trigonal Zr36N2F (space group P-3m1), spin-unpolarized
functional: DFT (r2SCAN)
volumetric mass density: 6.43 g/cm3
cohesive energy of the solid: 5.81 eV per atom
electronic density of states at the Fermi level N(EF): 0.599 per eV per atom

orthorhombic YRhGe (space group Pnma)
functional: DFT (r2SCAN)
volumetric mass density: 7.83 g/cm3
E_hull (compound itself excluded from the hull): -31 meV/atom
cohesive energy of the solid: 5.53 eV per atom
electronic density of states at the Fermi level N(EF): 0.40 per eV per atom

cubic TiB12 (space group Fm-3m), spin-unpolarized
functional: r2SCAN+rVV10
volumetric mass density: 2.99 g/cm3
cohesive energy of the solid: 6.30 eV per atom
electronic density of states at the Fermi level N(EF): 0.132 per eV per atom

Pr2Ir3Ge5 (space group Ibam)
functional: DFT (r2SCAN)
volumetric mass density: 10.86 g/cm3
E_hull (compound itself excluded from the hull): -29 meV/atom
electronic density of states at the Fermi level N(EF): 0.35 per eV per atom

cubic PtZn2Al (space group F-43m)
functional: DFT (r2SCAN)
volumetric mass density: 10.30 g/cm3
E_hull (compound itself excluded from the hull): 189 meV/atom
cohesive energy of the solid: 3.48 eV per atom
electronic density of states at the Fermi level N(EF): 0.20 per eV per atom

monoclinic Ge2Te3 (space group C2/m)
functional: r2SCAN+rVV10
volumetric mass density: 4.95 g/cm3
E_hull (compound itself excluded from the hull): 53 meV/atom
cohesive energy of the solid: 3.11 eV per atom

monoclinic Sc3SeS2 (space group C2/m)
functional: r2SCAN+rVV10
volumetric mass density: 4.18 g/cm3
E_hull (compound itself excluded from the hull): 38 meV/atom
cohesive energy of the solid: 5.62 eV per atom
electronic density of states at the Fermi level N(EF): 0.46 per eV per atom

tetragonal Sr24CrHf3O32 (space group P4/mmm)
functional: DFT (r2SCAN)
volumetric mass density: 5.17 g/cm3
E_hull (compound itself excluded from the hull): 45 meV/atom
cohesive energy of the solid: 5.69 eV per atom

orthorhombic Zn5Te4S (space group Imm2)
functional: r2SCAN+rVV10
volumetric mass density: 5.50 g/cm3
E_hull (compound itself excluded from the hull): 30 meV/atom
cohesive energy of the solid: 2.72 eV per atom

trigonal HgAsO3 (space group P-31m)
functional: DFT (r2SCAN)
volumetric mass density: 6.84 g/cm3
E_hull (compound itself excluded from the hull): -24 meV/atom
cohesive energy of the solid: 3.43 eV per atom

Ca16N8ClF7 (space group P-1)
functional: hybrid DFT (HSE06)
volumetric mass density: 2.98 g/cm3
E_hull (compound itself excluded from the hull): 20 meV/atom

scheelite-type YCrO4
functional: DFT (r2SCAN)
volumetric mass density: 4.84 g/cm3
E_hull (compound itself excluded from the hull): 12 meV/atom
cohesive energy of the solid: 5.99 eV per atom

Mg6NiO8 (space group Fm-3m)
functional: r2SCAN+U
volumetric mass density: 3.82 g/cm3
E_hull (compound itself excluded from the hull): -15 meV/atom

triclinic Ag18Bi5TaSe18 (space group P1)
functional: r2SCAN+rVV10
volumetric mass density: 7.70 g/cm3
E_hull (compound itself excluded from the hull): 88 meV/atom
cohesive energy of the solid: 3.21 eV per atom

tetragonal CdBeTe2 (space group I-42d)
functional: r2SCAN+rVV10
volumetric mass density: 5.63 g/cm3
E_hull (compound itself excluded from the hull): 18 meV/atom
cohesive energy of the solid: 3.03 eV per atom

orthorhombic SrCaAuN (space group Cmcm)
functional: DFT (r2SCAN)
volumetric mass density: 6.50 g/cm3
E_hull (compound itself excluded from the hull): -21 meV/atom
cohesive energy of the solid: 3.89 eV per atom
electronic density of states at the Fermi level N(EF): 0.09 per eV per atom

cubic YMgHg2 (space group Fm-3m)
functional: DFT (r2SCAN)
volumetric mass density: 9.45 g/cm3
E_hull (compound itself excluded from the hull): -87 meV/atom
cohesive energy of the solid: 2.22 eV per atom
electronic density of states at the Fermi level N(EF): 0.29 per eV per atom

rock salt TiS
functional: DFT (r2SCAN)
volumetric mass density: 4.12 g/cm3
cohesive energy of the solid: 5.23 eV per atom
electronic density of states at the Fermi level N(EF): 0.892 per eV per atom
experiment: TiS (P63/mmc): density 4.57 g/cm³ (x-ray)

In3AsSe3 (space group Cm)
functional: r2SCAN+rVV10
volumetric mass density: 5.33 g/cm3
E_hull (compound itself excluded from the hull): 17 meV/atom
cohesive energy of the solid: 3.28 eV per atom

tetragonal RbPt4Si4 (space group I4/m)
functional: DFT (r2SCAN)
volumetric mass density: 9.82 g/cm3
E_hull (compound itself excluded from the hull): -70 meV/atom
cohesive energy of the solid: 5.40 eV per atom
electronic density of states at the Fermi level N(EF): 0.12 per eV per atom

monoclinic InAl2N3 (space group Cm)
functional: r2SCAN+rVV10
volumetric mass density: 4.87 g/cm3
E_hull (compound itself excluded from the hull): 97 meV/atom
cohesive energy of the solid: 5.16 eV per atom

rhombohedral LaHfN2 (space group R-3m)
functional: DFT (r2SCAN)
volumetric mass density: 10.02 g/cm3
E_hull (compound itself excluded from the hull): -10 meV/atom
cohesive energy of the solid: 6.74 eV per atom
electronic density of states at the Fermi level N(EF): 0.27 per eV per atom

orthorhombic Sc4AsS2 (space group Cmcm)
functional: DFT (r2SCAN)
volumetric mass density: 3.94 g/cm3
E_hull (compound itself excluded from the hull): 11 meV/atom
cohesive energy of the solid: 5.23 eV per atom
electronic density of states at the Fermi level N(EF): 0.54 per eV per atom

rhombohedral Mn6Co6Ga3Ge (space group R-3m)
functional: DFT (r2SCAN)
volumetric mass density: 8.25 g/cm3
E_hull (compound itself excluded from the hull): 44 meV/atom
cohesive energy of the solid: 3.98 eV per atom
electronic density of states at the Fermi level N(EF): 0.51 per eV per atom